DFT results

Q: What does ωB97M-V/C-PCM//B3LYP-D4 give for Si-O bond breaking by F⁻(aq) in SiGe modeled as a SiH(GeH₃)₂-OH cluster (1 M etchant, 3 more waters treated explicitly, associative channel) (remark: this method missed its lab check)?
A: The G_rel of the reactant complex (RC) at 25 °C, with the infinitely separated reactants set to zero is 21.9 kJ mol⁻¹, the ΔG‡(TS1) vs. separated reactants (Si–F formation, 25 °C) is 30.6 kJ mol⁻¹, the Gibbs free energy of the intermediate (adduct) relative to the separated reactants at 25 °C is 15.0 kJ mol⁻¹ and the Gibbs free energy change from the separated reactants to the product complex at 25 °C is 85.2 kJ mol⁻¹.